When the (11-20) surface of RuRh in R-3m (8.0 Å film) is calculated with PBEsol, the near-Fermi-level density of states (DOS, window half-width ≈ 0.2 eV) is 1.439 states/eV per atom.
When tetragonal IrPdGe in P4/nmm is calculated with TPSS, the near-Fermi-level density of states (DOS, window half-width ≈ 0.4 eV) is 0.632 states/eV per atom.
When the (110) surface of Ti2VC2N in I4mm (6.3 Å film) is calculated with PBEsol, the avg. NN distance r_NN is 2.038 Å, the film thickness (nucleus to nucleus) is 4.322 Å and the shortest interatomic distance is 1.920 Å.
We ran HSE03 on the (010) surface of thenardite (Na2SO4) in Fddd (7.3 Å film) and found that its computed direct band gap is 5.613 eV.
When rhombohedral MgCdSnGeO6 in R3 is calculated with SevenNet-0+D3(BJ) (machine-learned potential), the formation enthalpy is -1.9 eV per atom.
We ran LDA on the (010) surface plane of monoclinic MoFeAl6 in C2/m (9.1 Å thick film) (remark: doubtful) and found that its electron work function is 4.6 eV.
We ran HSE06 on Zn4SnSiO8 in I-4 and found that its computed largest gap near E_F is 3.610 eV and its computed energy gap between occupied and unoccupied states is 3.610 eV.
We ran PBE+D3(BJ) on a sheet of TiSn2S3Se3 in R3 (2 layers) (remark: doubtful) and found that its electron work function is 6.0 eV.
When the (010) surface plane of monoclinic Ba3Cd2As4 in C2/m (4.7 Å thick film) is calculated with RPBE, the computed band gap is 0.6 eV.
When Zr substituting for Ti in rutile TiO2 in P42/mnm (1 in 8) is calculated with PBE, the ΔE_sub is -0.9 eV.
When NbW3 in Cmmm is calculated with PBEsol, the lowest zone-centre optic mode frequency (negative when imaginary) is 96.32 cm^-1.
We ran WC on monoclinic Ta5NbAs2P4 in Cm (remark: doubtful: it includes the strain energy of another functional's geometry) and found that its alloy formation enthalpy from the Cm parent compounds Nb3AsP2 and Ta3AsP2 is 2.371 meV atom⁻¹.